Calculated properties

Within DD-RSH-CAM with spin-orbit coupling, orthorhombic ZnGeN2 (space group Pna21) is found to have a computed smallest vertical gap relative to the band gap E_g, both from DD-RSH-CAM of 0.00 eV.

monoclinic As2Se3 (space group C2, no. 5) (carriers: electrons) was studied in HSE06 with spin-orbit coupling where it matters, over all directions, where its CBM effective mass equals 0.50 mₑ. In the lab, As2Se3 (phase not stated) shows an electron mass of 0.36 m_e.

CaGaTiN3 (space group Cc) was studied in r2SCAN, where its shear elastic modulus equals 58 GPa and its modulus of elasticity equals 154 GPa.

Within r2SCAN, trigonal InI3 (indium iodide) (space group P-3, no. 147) (temperature: 300) is found to have a c-axis lattice thermal conductivity at room temperature from the Boltzmann transport equation with r2SCAN of 0.39 W/(m K).

Within TASK, hexagonal Li4Al3NbO8 (lithium aluminum niobium oxide) (space group P6_3/mmc, no. 194) is found to have a computed E_g^dir − E_g (TASK) of 0.00 eV.

Within Ziman's formula (on r²SCAN's electron-phonon coupling, with PBEsol's spin-orbit correction), tetragonal Y4Sb3Te5 (space group P-42m, no. 111) is found to have a temperature coefficient of the phonon-limited resistivity at room temperature (r2SCAN, with any spin-orbit correction) of 0.349 % per K.

Within HSE06, monoclinic Sr3Li4Ge2N6 (space group C2/m, no. 12) is found to have a magnetic moment of 0.0 μ_B/atom.

Within r2SCAN, the (001) orthorhombic MgB2C surface (space group Cmcm, no. 63) is found to have a surface energy γ of 1.5 J m⁻².